silicon, vanadium at an interstitial site, charge 0, spin 5/2, about Td symmetry, nucleus: Si with 4 Si at 2.35 to 2.36 Å, 8.18 Å from the atom with the most spin, mean of 12 alike
functional: DD-PBE0 on HSE06 geometries
remark: the ground state is unsure
spin density integrated over the atom's Voronoi cell: 0.007 electrons

cubic molybdenum (space group No. 229), in uniaxial strain normal to (100), lateral lattice held
functional: RPBE
remark: past the first instability in r2SCAN
Cauchy stress at 30% tensile strain: 40.9 GPa
Cauchy stress at 33% tensile strain: 40.4 GPa

O vacancy near the a-HfO2/monolayer-MoS2 interface, 5.2 Å into the amorphous HfO2 from interface 1, at a site bonded to 4 Hf
functional: HISS
remark: one site in one model; one charge is only metastable; a nearby site is lower; a lower state of another sort isn't counted; not converged with the cell's size; a lower structure may be missing; the same calculation in HSE06 missed its lab check
ε(+2/+1) − E_VBM (monolayer MoS2): 3.35 eV
ε(+2/0) − E_VBM (monolayer MoS2): 3.07 eV

beta-Si3N4 (0001) surface, 6.0 NH2/nm² + 6.0 NH/nm², reaction Hf-N-H* + SiH2Cl2 → Hf-N-SiH2Cl* + HCl (next cycle's ligand exchange; following N-H* + HfCl4 → N-HfCl3* + HCl and then N-HfCl3* + NH3 → N-HfCl2(NH2)* + HCl and then N-HfCl2(NH2)* + NH3 → N-HfCl(NH2)2* + HCl and then N-HfCl(NH2)2* + NH3 → N-Hf(NH2)3* + HCl; the grafted Hf is bonded to one N and two NH2 of the surface), 1.50 nm² cell
functional: rev-vdW-DF2//r2SCAN+rVV10
remark: not checked against measurements; other bonds change too
E(separated products) − E(separated reactants): -0.11 eV
reaction energy to the adsorbed product state, referenced to the separated reactants, before desorption: -1.04 eV
product desorption energy: 0.94 eV

gaseous AsMe2(iPr)⁺, doublet, cation of: isopropyldimethylarsine
functional: ωB97X-D3(BJ)
shortest center-to-ligand As-C distance: 1.913 Å
maximum As–C distance (central atom to ligand): 1.941 Å
minimum C-As-C angle: 110 °
maximum C-As-C angle: 112 °

the reactant complex of the gas-phase abstraction Cu(iPr-amd) + H → Cu(CH3CH(CH3)NC(CH3)NC(CH3)CH3) + H2, doublet; iPr-amd: N,N'-diisopropylacetamidinate
functional: ωB97M-V//ωB97X-D3(BJ)
remark: not checked against measurements
H_rel (298 K, separated reactants as zero): -182.9 kJ/mol

the reaction COOH* → CO2* + H* on Si-terminated IrSi(011) (axes b < a < c)
functional: rev-vdW-DF2
remark: this method missed its lab check
activation barrier relative to the adsorbed reactant: 0.65 eV

gaseous AsH2⁺, singlet, cation of: arsenic dihydride
functional: ωB97X-D3(BJ)
Hirshfeld charge of the arsenic atom: 0.85 e
Hirshfeld charge on each H atom: 0.07 e

gaseous TiClBr, name: bromochlorotitanium
functional: CCSD(T)//ωB97X-D3(BJ)
ionisation energy (vertical): 8.40 eV

Cl/Si0.5Ge0.5(100)-(2×1) (two Cl per dimer, one on each atom), reaction Cl* + AsH3 → AsH2* + HCl, 1.22 nm² cell
functional: r2SCAN+rVV10
remark: not checked against measurements; one random arrangement of the alloy
ΔEr for forming the adsorbed products from the non-interacting reactants: 0.24 eV
E(separated products) − E(separated reactants): 0.27 eV
by-product desorption energy: 0.03 eV

hydroxylated monoclinic ZrO2(-111), with 4.5 bridging OH per nm², tetrakis(dimethylamido)hafnium adsorbed on a full inhibitor layer of ethanol (bound by EtOH + OH* → C2H5O* + H2O; 4.5 per nm²), less one molecule per cell,, 1.33 nm² cell
functional: rev-vdW-DF2//r2SCAN+rVV10
remark: not checked against measurements; includes a rearrangement of the surface
ΔE_ads for the molecularly adsorbed state (negative = stable): -0.74 eV

bare Cu(111) as against amorphous SiO2 with 4.1 × 10¹⁴ OH/cm², initial uptake of MoO2Br2 with no inhibitor, precursor at 10 Pa
functional: transition-state theory on optB88-vdW//r2SCAN+rVV10 (no better than guessing on published processes)
remark: r2SCAN+rVV10 missed its lab check on sticking probabilities; first steps on ideal surfaces, not a film's selectivity; one patch of a glass that a learned potential made; the limits are for a further step that takes 1 s or no time; the slab has a lower form; this approach missed its lab check on selectivity
lower bound on the uptake rate on Cu(111) relative to that on SiO2 at 250 °C, as log10: -0.7
lower bound on the uptake rate on Cu(111) relative to that on SiO2 at 400 °C, as log10: -3.1
lower bound on the uptake rate on Cu(111) relative to that on SiO2 at 550 °C, as log10: -4.7
log10(uptake rate on Cu(111) / uptake rate on SiO2) at 250 °C, upper limit: 5.2
log10(uptake rate on Cu(111) / uptake rate on SiO2) at 400 °C, upper limit: 5.1
log10(uptake rate on Cu(111) / uptake rate on SiO2) at 550 °C, upper limit: 5.1